With SevenNet-0 (machine-learned potential), we obtain for Cd2ZnSeSTe in Pmn21 (2 + 2 superlattice) a bulk elastic modulus of 44 GPa. Calculations on ordered AlP₀.₂₅As₀.₅Sb₀.₂₅ in Amm2 with PBE yield a crystal density of 3.489 g/cm^3, an average nearest-neighbor distance of 2.464 Å, a lattice parameter along the a axis of 4.102 Å, a unit-cell parameter b of 8.214 Å, a lattice constant c of 11.60 Å and an average distance between Al and its 4 nearest neighbours of 2.515 Å. With LDA, we obtain for ordered HfSSe₀.₅Te₀.₅ in Cm (remark: doubtful: it includes the strain energy of another functional's geometry) an E_form of -1.36 eV/atom. With HSE06, we obtain for a 2D sheet of ordered In₀.₅Ga₀.₅S (180°-twisted bilayer, S-on-In stacking) a calculated Eg (direct) of 2.450 eV. With r2SCAN, we obtain for L10 NiPd (1:1 superlattice) a magnetic moment per atom of 0.59 Bohr magnetons per atom. Calculations on H₂Cd₂O₂BrCl in P3m1 (3:3 superlattice) with PBEsol yield an atomic volume of 15.4 A^3/atom. With LAK, we obtain for InAl₂As₂Bi in P3m1 (remark: doubtful: it includes the strain energy of another functional's geometry) an E_form of -0.23 eV/atom. Calculations on a 2D sheet of GeSc₂Se₂Te₂ (180°-twisted bilayer, Se-on-Te stacking) with rev-vdW-DF2 (remark: doubtful) yield an ionisation energy of 5.39 eV.